Simulation summary

## tetragonal NbRh2Zn (space group I4/mmm)
DFT (PBEsol) results
remark: without LO-TO splitting
highest zone-center phonon: 218 cm-1

## tetragonal FeSi5 (space group I4/mcm)
HSE12 results
computed band gap: 0.00 eV

## tetragonal Y2InGa (space group P4/mmm)
DFT (PBEsol) results
volume: 23.7 Å³/atom

## Sc2OsNi (space group P4/mmm)
DFT-LDA results
formation energy: -0.53 eV/atom

## trigonal NbMoAlC (space group P-3m1)
PET-OMAD-S (machine-learned potential) results
bulk modulus: 171 GPa

## monoclinic As4SSe5 (space group C2/m)
r2SCAN meta-GGA results
volume: 24.3 Å³/atom

## V3C (space group Pmmn)
GFN1-xTB (tight binding) results
energy relative to the Cmcm structure: -34.67 meV/atom

## monoclinic Ge2H4O2SSe (space group Pc), pressure: 3 GPa
optB88-vdW results
electron effective mass: 0.65 m_e

## orthorhombic HfZrO4 (space group Cmmm), +0.75% shear, axes [100] and [001]
DFT (PBEsol) results
hole mass (harmonic mean over directions): 1.944 m_e
energy relative to the unstrained cell: 0.232 meV/atom
shear stress: 0.774 GPa

## Mn5Fe (space group Cm)
MEAM (force field) results
remark: without LO-TO splitting
highest zone-center phonon: 238 cm-1

## monoclinic Zr4Ir4Si3Ge (space group Pm)
r²SCAN+rVV10 results
density of states within about 0.4 eV of the Fermi level: 0.504 states/eV per atom

## trigonal RuCu3Al6 (space group P3m1), +1.2% shear, axes [1-100] and [0001]
DFT (PBEsol) results
density of states within about 0.2 eV of the Fermi level: 0.205 states/eV per atom
energy relative to the unstrained cell: 0.498 meV/atom
shear stress: 0.896 GPa

## monoclinic CuHg2GaSe3S (space group Cm), ordered Cm structure with 50% unlike-atom pairs
HSE06 hybrid DFT results
computed band gap: 0.50 eV

## tetragonal WCoNi2Al4 (space group P4/mmm)
HSE06 hybrid DFT results
computed band gap: 0.00 eV

## monoclinic Sc4TeSe5 (space group C2)
DFT-LDA results
computed band gap: 0.80 eV

## Co2Ga3 (space group P-3m1)
DFT (PBEsol) results
formation energy: -0.30 eV/atom